Calculated properties

Crystal	Case	Method	Remark	Result
alpha-cristobalite SiO$_2$ (101) surface carrying 4.9 × 10¹⁴ single silanols/cm²	band of the symmetric C-H stretch of CH3 bonded to Si (one mode per cell) at the reacting site after the step O-H* + SiMe2(NMe2)2 → O-SiMe(NMe2)2* + CH4, 1.6 nm² surface cell	DFT-PBEsol	the product may have lower forms	bond length averaged over the stretching bonds 1.104 angstrom
Si(100)-(2×1):H with one H bonded to each Si of every dimer	band of the Si-H stretch of SiH bonded to three Si (2 modes per cell) at the reacting site after the step Si-H* + RuCp2 → Si-Ru(C5H5)* + CpH, 1.2 nm² surface cell	DFT-PBEsol	the product may have lower forms	bond length averaged over the stretching bonds 1.510 angstrom
bare beta-Si$_3$N$_4$ (0001)	band of the C-H stretch of CH3 bonded to N (the 3rd highest in wavenumber of 3 such; one mode per cell) at the reacting site after the step Hf(NEtMe)4 → Hf(NEtMe)3* + NEtMe*, 1.5 nm² surface cell	r2SCAN+rVV10	the product may have lower forms	bond length averaged over the stretching bonds 1.133 angstrom; bond-projected interatomic force constant in Cartesian coordinates 20.4 eV/Å²